DFT results

Compound & Case & Functional & Remark & Result \\
\hline
Ag at the Σ5 (310)[001] symmetric tilt grain boundary in fcc Rh & substituting for Rh, 4.38 solute atoms per nm² & LAK + Landauer transport & the same calculation in r2SCAN missed its lab check on pure metals' clean boundaries; the solute changed the boundary's structure; may not be converged & excess specific resistance relative to the clean boundary 0.071 fΩ m²; AR 0.573 fΩ m²; mean electron reflection probability 57.7 %; Landauer conductance per unit area 1.007 ×10¹⁵ S/m² \\
hcp-Ru asymmetric 22° (10 $\bar{9}$ $\bar{1}$ 7)/(5 $\bar{1}$1 6 7) grain boundary with C impurities & lowest configuration found in the search, areal density 6.75 solute atoms/nm² & r²SCAN + Landauer transport & this method missed its lab check on pure metals' clean boundaries & excess specific resistance relative to the clean boundary 0.093 fΩ m²; AR 0.755 fΩ m²; electron reflection coefficient R (mean), (10 $\bar{9}$ $\bar{1}$ 7) side incidence 54.0 %; electron reflection coefficient R (mean), (5 $\bar{1}$1 6 7) side incidence 55.1 %; Landauer conductance per unit area 0.7225 ×10¹⁵ S/m² \\
Ag on the Al site at the Σ3 (112)[1$\bar{1}$0] symmetric tilt grain boundary of CsCl-type RuAl & areal solute density 4.59 atoms/nm² & PBEsol + Landauer transport & the same calculation in r2SCAN missed its lab check on pure metals' clean boundaries; a lower, rearranged form isn't counted; the solute changed the boundary's structure; may not be converged & excess specific resistance relative to the clean boundary 0.554 fΩ m²; AR 1.18 fΩ m²; mean electron reflection probability 61.7 %; Landauer conductance per unit area 0.5243 ×10¹⁵ S/m² \\
Cl at the Σ5 (310)[001] symmetric tilt grain boundary in fcc Cu & substituting for Cu, 4.95 solute atoms per nm² & PBEsol + Landauer transport & the same calculation in r2SCAN missed its lab check on pure metals' clean boundaries; the solute changed the boundary's structure & excess specific resistance relative to the clean boundary 0.664 fΩ m²; AR 0.816 fΩ m²; mean electron reflection probability 48.4 %; Landauer conductance per unit area 0.5926 ×10¹⁵ S/m² \\
Ru on the Al site at the Σ3 (112)[1$\bar{1}$0] symmetric tilt grain boundary of CsCl-type NiAl & areal solute density 2.49 atoms/nm² & LAK + Landauer transport & the same calculation in r2SCAN missed its lab check on pure metals' clean boundaries; a lower, rearranged form isn't counted; the solute changed the boundary's structure; may not be converged & excess specific resistance relative to the clean boundary 0.235 fΩ m²; AR 0.541 fΩ m²; mean electron reflection probability 36.1 %; Landauer conductance per unit area 0.6674 ×10¹⁵ S/m² \\
Al-decorated Σ9 (221)[1$\bar{1}$0] symmetric tilt grain boundary in bcc Mo & substituted for Mo, areal solute concentration 3.36 atoms/nm² & LAK + Landauer transport & the same calculation in r2SCAN missed its lab check on pure metals' clean boundaries; may not be converged & excess specific resistance relative to the clean boundary 0.313 fΩ m²; AR 1.26 fΩ m²; mean electron reflection probability 59.1 %; Landauer conductance per unit area 0.4702 ×10¹⁵ S/m² \\
S replacing Si at the (011) twin boundary of C54-type TiSi$_{2}$ & 3.53 solute atoms nm⁻², cell setting with a shortest and c longest & PBEsol + Landauer transport & the same calculation in r2SCAN missed its lab check on pure metals' clean boundaries; the solute hardly binds there; the solute's site lies off the boundary plane; may not be converged & excess specific resistance relative to the clean boundary 0.535 fΩ m²; AR 1.32 fΩ m²; mean electron reflection probability 44.6 %; Landauer conductance per unit area 0.3384 ×10¹⁵ S/m² \\